{"compound": "Nb3MoN3", "space_group": "Immm", "method": "DFT-LDA", "volume [Å³ per atom]": 11.2}
{"compound": "pyrochlore sodium tantalum oxide", "method": "DFT (PBEsol)", "electron effective mass [electron masses]": 0.57}
{"compound": "TaZr3SnO10", "space_group": "R3m, #160", "method": "DFT (PBEsol)", "volume [Å³ per atom]": 11.0}
{"compound": "SrCa2Cu9", "space_group": "R-3m, #166", "method": "EV93", "density of states within about 0.4 eV of the Fermi level [states/eV per atom]": 0.451}
{"compound": "Be3Cd3SeTe5", "space_group": "P3m1, #156", "system": "with the lattice vectors of Be3Zn3SeTe5", "method": "DFT (PBEsol)", "mean distance to the nearest neighbour [Å]": 2.414, "mean distance from the Cd site to its 4 nearest neighbours [Å]": 2.626}
{"compound": "rocksalt quicklime", "system": "-3.6% equibiaxial strain in (110), other strain components zero", "method": "GLLB-SC", "electron effective mass [electron masses]": 0.61, "measured": "unstrained CaO (phase not stated): electron mass = 0.68 m_e (700 to 800 K, polaron, Hall mobility)"}
{"compound": "PbGe3Te4", "space_group": "R3m, #160", "system": "P = 2 GPa", "method": "MS2", "volume [Å³ per atom]": 27.0}
{"compound": "copper(III) fluoride", "space_group": "C2/m, #12", "method": "rev-vdW-DF2", "onset of strong absorption (10 per μm) [eV]": 1.638, "reflectance at 589 nm [%]": 23.71, "refractive index at 589 nm": 2.602, "extinction coefficient at 589 nm": 0.818, "refractive index at 193 nm": 1.045, "extinction coefficient at 193 nm": 0.000}